Computed values

According to PBEsol, the phosphorus-containing Σ = 3 (112)[11̄0] symmetrical tilt boundary in face-centred cubic Ir (1.38 solutes per nm² of boundary) (remark: the same calculation in r2SCAN missed its lab check) has a segregation energy at the most stable site, relative to the most stable site in bulk Ir (negative = bound) of -1.23 eV.